DFT results

one extra Rh atom in 7% F fluorosilicate glass (SiOF), charge state q = +2, electron chemical potential at midgap, average over the cells' most stable sites
functional: r2SCAN+rVV10 on r2SCAN geometries
remark: not checked against measurements; the glass is a bond-switching model
solution energy (against bulk Rh): 6.30 eV
solution energy (against a free Rh atom): 0.51 eV

hexagonal ZrB₂ (space group P6/mmm, No. 191), nickel interstitial (Niᵢ)
functional: RPBE on r2SCAN geometries
remark: not checked against measurements; may not be converged with the cell's size; it pushes an atom of B off its site
solution energy (against bulk Ni): 5.55 eV

hydrogenated amorphous silicon carbon nitride (SiCN:H) with 39 at.% H (model composition Si₃₆N₂₂C₂₈H₅₄), one CO2 molecule, lowest-energy site in one cell, centered 2.51 Å from the nearest atom of the pristine glass, shortest contact O–H 2.20 Å
functional: rev-vdW-DF2 on r2SCAN+rVV10 geometries
remark: not checked against measurements; the glass is a bond-switching model; for the intact gas, which may also react with the glass
solution energy (from the free gas, negative if bound): -0.52 eV

interstitial Ru atom in a-SiOₓ (x = 1.5), for q = 0, averaged over cells with only the lowest-energy site of each counted
functional: PBEsol on r2SCAN geometries
remark: not checked against measurements; the glass is a bond-switching model
solution energy (against bulk Ru): 1.40 eV
solution energy (against a free Ru atom): -6.37 eV